r²SCAN+rVV10 gives orthorhombic ordered Sb2Se1.5S1.5 [Pmc2_1, No. 26] a theoretical density of 5.09 g/cc, a formation energy with respect to competing phases of 1 meV per atom and a cohesive energy of 3.15 eV atom⁻¹.
r2SCAN gives orthorhombic In2Ru [Fddd, No. 70] a formation energy per atom of -0.03 eV atom⁻¹.
r²SCAN+rVV10 predicts that rhombohedral GaZnPS [R3m, No. 160] has a formation energy per atom of -0.72 eV atom⁻¹.
r2SCAN gives a hexagonal Co7W(30-31) slab [P-6m2, No. 187] a surface formation energy of 2.65 J/m2.
r2SCAN gives the (001) surface of Sr2SnO4 [P42/ncm] an ionization energy of 4.41 eV.
r²SCAN+rVV10 predicts that ZnAl2Te4 [I-4] has a theoretical density of 4.91 g/cc, a formation energy with respect to competing phases of -24 meV per atom and a cohesive energy of 3.29 eV atom⁻¹. In the lab, it shows a density of 4.965 g/cm³ (chalcopyrite type, calculated from X-ray cell).
HSE06 predicts that alpha-ScO(OH) [Pnma] has a calculated bandgap of 6.55 eV.
r2SCAN gives a rhombohedral SrTiB2O6(10-14) slab [R-3, No. 148] an ionization energy of 6.51 eV.
r2SCAN predicts that an orthorhombic MnLiH3(111) slab [Pmmn, No. 59] has a surface formation energy of 0.53 J/m2.
r2SCAN gives hexagonal ZnCu3Mg2 [P6_3/mmc, No. 194] a calculated bandgap of 0.00 eV.
r2SCAN predicts that FeCo7 [Fm-3m] has a total magnetic moment per atom of 1.94 μB/atom.
r²SCAN+rVV10 gives tetragonal InAuI4 [I-4, No. 82] a G-modulus of 6 GPa and a Young modulus of 15 GPa.
r2SCAN gives orthorhombic Ti2ZrN3 [Immm, No. 71] a formation energy per atom of -1.89 eV atom⁻¹.
r2SCAN gives MoSi2-type Al2Fe a formation energy per atom of -0.26 eV atom⁻¹. In the lab, Al2Fe (P-1) shows a formation enthalpy of -81.59 kJ/mol (298 K).
r2SCAN gives a rhombohedral GaV8(22-43) slab [R-3, No. 148] an electron work function of 3.64 eV.
AFQMC on cohesion (with the RPA's size correction) gives tetragonal Al2MgSiN4 [I-42m, No. 121] an AFQMC atomization energy per atom of 5.56 eV atom⁻¹ and a ratio of the correlation contribution to the total cohesive energy of 36 %.